⅔ H + ⅓ OH on diamond (111) at −0.5% strain; HSE06 hybrid DFT; ionization potential (IP) 4.44 eV
(111)-oriented silicon with a mixed monolayer (⅓ F, ⅔ OCH3) under an applied strain of +1%; HSE06 hybrid DFT; ionization potential (IP) 4.74 eV
chlorine on the (111) surface of silicon; VASP (HSE06); ionization potential (IP) 6.12 eV; vacuum level relative to the conduction band minimum 4.95 eV
Ge(111) surface with 2/3 ML of As and 1/3 ML of P at a strain of +0.7%; HSE06 hybrid DFT; ionization potential (IP) 5.24 eV; vacuum level relative to the conduction band minimum 4.69 eV
Si(111) with mixed Br/Cl/NC termination (1/3 ML each) under +2% strain; our DFT code (r2SCAN); ionization potential (IP) 6.63 eV; vacuum level relative to the conduction band minimum 6.01 eV
(111) face of diamond strained by +3% with fluorine, hydrogen and OLi each on a third of the surface sites; our DFT code (r2SCAN); ionization potential (IP) 2.36 eV; vacuum level relative to the conduction band minimum -1.83 eV
Si-terminated 3C-SiC(111) covered with 1/3 ML each of H, OLi and SH at −3% strain; our DFT code (r2SCAN); ionization potential (IP) 4.18 eV
C-face 3C-SiC(111) with a 1:1:1 mixed CN/F/P termination; HSE06 hybrid DFT; ionization potential (IP) 9.96 eV; vacuum level relative to the conduction band minimum 7.74 eV
1:1:1 Cl/F/H-terminated diamond (111) surface (ε = +1.1%); HSE06 hybrid DFT; ionization potential (IP) 6.76 eV; vacuum level relative to the conduction band minimum 1.52 eV
C-polar (111) surface of zinc-blende SiC with NC at two-thirds of the sites and arsenic at the rest; our DFT code (r2SCAN); ionization potential (IP) 9.81 eV; vacuum level relative to the conduction band minimum 8.10 eV
⅓ Br + ⅓ CH3 + ⅓ H on Si(111) at −2% strain; VASP (HSE06); ionization potential (IP) 4.95 eV; vacuum level relative to the conduction band minimum 4.00 eV
Si-face 3C-SiC(111) with mixed As/H/NH2 termination (1/3 ML each) under −3% strain; VASP (HSE06); ionization potential (IP) 5.09 eV
⅓ CH3 + ⅓ H + ⅓ N on the C face of 3C-SiC(111) at −0.5% strain; our DFT code (r2SCAN); ionization potential (IP) 4.75 eV; vacuum level relative to the conduction band minimum 3.07 eV
⅓ As + ⅓ CN + ⅓ P on Ge(111) at +0.5% strain; HSE06 hybrid DFT; ionization potential (IP) 7.00 eV; vacuum level relative to the conduction band minimum 6.39 eV
Si-face 3C-SiC(111) terminated with 2/3 Br and 1/3 Cl under −2.5% strain; our DFT code (r2SCAN); ionization potential (IP) 6.33 eV